Simulation summary

amorphous-phase Zr2Al2O7, one triplet O2 molecule | r2SCAN on r2SCAN+rVV10 geometries (remark: not checked against measurements; a learned potential made the glass; the search can miss sites where the gas takes an electron or reacts; for the intact gas, which may also react with the glass; may be too low, as a cell with no path isn't counted; in some cells the gas is partly an ion, which semilocal DFT favours, or some of the gas's spin passes to the glass, or a lower path may be missing) | permeation energy barrier ΔE_perm (top of the easiest pathway through the glass, with the free gas as zero), median value for 3 cells: 4.69 eV | migration barrier from the lowest-energy site to the highest saddle point on the most favorable path through the glass, median across 3 simulation cells: 3.46 eV
amorphous-phase GeS2, one Xe atom, diffusion bottleneck in a single cell, its center 1.48 Å from the closest atom of the guest-free glass, closest contact d(Xe–S) = 3.29 Å | rev-vdW-DF2 on r2SCAN+rVV10 geometries (remark: not checked against measurements; a learned potential made the glass; the barrier is only a lower bound for its path; the top is approximate, as no saddle converged) | activation energy for permeation, from the gas phase to the top of the easiest path through the glass: 1.09 eV | migration energy E_m (deepest site to the peak of the lowest-barrier path across the glass): 1.20 eV
amorphous-phase LaAlO3, one He atom | PBE0-D3(BJ) on r2SCAN+rVV10 geometries (remark: not checked against measurements; a learned potential made the glass; in some cells the top is approximate, as no saddle converged) | permeation energy barrier ΔE_perm (top of the easiest pathway through the glass, with the free gas as zero), median value for 5 cells: 1.18 eV
amorphous-phase GeO2, one HF molecule, diffusion bottleneck in a single cell, its center 1.33 Å from the closest atom of the guest-free glass, closest contact d(H–O) = 1.31 Å | PBE0-D3(BJ) on r2SCAN+rVV10 geometries (remark: not checked against measurements; a learned potential made the glass; the gas reacts beyond the saddle; one of the path's saddles is unconfirmed, so the barrier may be too low) | activation energy for permeation, from the gas phase to the top of the easiest path through the glass: 0.36 eV | migration energy E_m (deepest site to the peak of the lowest-barrier path across the glass): 0.86 eV
amorphous TiSi2O6, one Xe atom, at one cell's bottleneck, in a ring of 2 Ti, 4 Si and 6 O atoms, centred 1.86 Å from the nearest atom of the undisturbed glass, closest contact Xe to O 2.79 Å | rev-vdW-DF2 on r2SCAN+rVV10 geometries (remark: not checked against measurements; a learned potential made the glass) | activation energy for permeation, from the gas phase to the top of the easiest path through the glass: 3.13 eV | migration energy E_m (deepest site to the peak of the lowest-barrier path across the glass): 3.24 eV